When TiRuP (P-62m) is calculated with LAK (remark: not checked against measurements; the lattice has imaginary phonons at 295 K in one or more functionals), the a-axis ρ₀λ figure of merit in the constant-mean-free-path approximation is 26.9 ×10⁻¹⁶ Ω m², the ρ₀λ product along c (constant mean free path approximation) is 8.26 ×10⁻¹⁶ Ω m² and the product of bulk resistivity and electron mean free path, averaged over current directions, with constant mean free path is 15.4 ×10⁻¹⁶ Ω m².

We ran LAK on TaS3 (C2/m) (relaxed using the r2SCAN functional, b the shortest axis and a the longest) (remark: without dispersion, so weakly bound layers or chains may lie too far apart) and found that its ρλ product (constant mean free path, from the direction-averaged conductivity) is 69.3 ×10⁻¹⁶ Ω m².

When YPt2Si2 (I4/mmm) is calculated with RPBE (remark: not checked against measurements; the lattice has imaginary phonons at 295 K in one or more functionals), the a-axis ρ₀λ figure of merit in the constant-mean-free-path approximation is 13.0 ×10⁻¹⁶ Ω m², the ρ₀λ product along c (constant mean free path approximation) is 9.14 ×10⁻¹⁶ Ω m² and the product of bulk resistivity and electron mean free path, averaged over current directions, with constant mean free path is 11.4 ×10⁻¹⁶ Ω m².